First-principles data

| Formula | Symmetry | Method | Average nearest-neighbor distance around Sn (CN = 4) [Å] |
|---|---|---|---|
| monoclinic ordered Sn₀.₅Si₀.₅ | No. 4 | GGA-PBEsol | 2.871 |
| monoclinic Si₆CSn₅ | No. 5 | r²SCAN | 2.603 |
| monoclinic SnSeTe | No. 5 | GGA-PBEsol | 2.720 |
| Sn5Si6Ge | P1 | GGA-PBEsol | 2.747 |
| triclinic ordered ZnSn₀.₂₅Ge₀.₇₅N₂ | No. 1 | r²SCAN | 2.047 |